First-principles data

Calculations on a (10-10)-oriented surface of rhombohedral Ru3PtGa4 (space group R-3m) (film thickness 6.1 Å) with r²SCAN+D3(BJ) (remark: doubtful: it includes the strain energy of another functional's geometry) yield a surface energy σ of 2.51 J/m².

With AM05, we obtain for a (10-10)-oriented surface of hexagonal dizirconium silicide (space group P-62m) (film thickness 12.7 Å) (remark: doubtful: it includes the strain energy of another functional's geometry) a surface energy σ of 2.19 J/m².

With DFT-HSE06, we obtain for a (1 1 0)-oriented surface of tetragonal Pt3Cu2 (space group P4/m) (film thickness 4.3 Å) (remark: doubtful: it includes the strain energy of another functional's geometry) a surface energy σ of 1.97 J/m².

Calculations on the (100) surface of La3Cu (space group Imm2) (9.0 Å film) with HISS (remark: doubtful: it includes the strain energy of another functional's geometry) yield a surface energy σ of 0.84 J/m².